GGA-PBEsol run on Hg3MgSTe3 (space group R3m) finished: E_f = -0.3 eV per atom
r²SCAN run on Mo2In2C (space group P63/mmc) finished: density of states N(E) averaged over approximately E_F ± 0.2 eV = 0.453 states/eV per atom
r2SCAN+rVV10 run on NbTiSe4 (space group Cmmm) (remark: doubtful: it includes the strain energy of another functional's geometry) finished: E_f = -1.0 eV per atom
HSE run on Ag8In3Sn (space group R3m) finished: density of states N(E) averaged over approximately E_F ± 0.4 eV = 0.301 states/eV per atom
HSE run on PbMg2Cl6 (space group P-31m), +2.25% shear, axes [1-100] and [11-20] finished: absorption edge at α = 10 μm⁻¹ = 5.343 eV, 589 nm reflectivity = 8.817 %, n(589 nm) = 1.845, Im(ñ) at 589 nm = 0.000, n(193 nm) = 2.344, Im(ñ) at 193 nm = 0.644
MACE-MPA-0 (machine-learned potential) run on Ba3PbSn2O9 (space group P-3m1) finished: volume per atom = 15 Å3/atom
GGA-PBEsol run on YFe2Ge2 (space group I4/mmm) finished: volume per atom = 15 Å3/atom
HSE run on C6H8Cl2N2Pd (space group P2/c) finished: electron effective mass m* = 1.64 m_e
GGA-PBEsol run on Cd7MgS6Se2 (space group P3m1) finished: volume per atom = 25 Å3/atom
r²SCAN run on Y2TeS (space group R-3m) finished: polycrystalline longitudinal elastic wave velocity v_l = 4.846 km s⁻¹, speed of sound (shear waves, polycrystal) = 2.671 km s⁻¹, Θ_D (elastic) = 302.9 K
PBEsol+SOC run on SrMn3O4 (space group Cmmm) finished: magnetization M = 1.4 Bohr magnetons per atom
GGA-PBEsol run on MgHgGe2P4 (space group I-4), +2.4% [001] uniaxial strain, lateral dimensions fixed finished: directionally averaged hole effective mass (harmonic mean) = 0.233 m_e, median optical transition energy = 3.294 eV, strain energy = 3.455 meV/atom, uniaxial normal stress (compression negative) = 2.194 GPa